praseodymium iridium germanide (Pr$_2$Ir$_3$Ge$_5$) in Ibam, orthorhombic, 193Ir Mössbauer spectroscopy; r2SCAN; average isomer shift relative to Ir metal: -0.09 mm/s
CeIr2Ge2 in P4/nmm, 193Ir Mössbauer spectrum; r2SCAN; average isomer shift relative to Ir metal: 0.15 mm/s
double perovskite IrCuLa$_2$O$_6$ in P-1, triclinic, 193Ir Mössbauer spectroscopy; r2SCAN; average isomer shift relative to Ir metal: -0.95 mm/s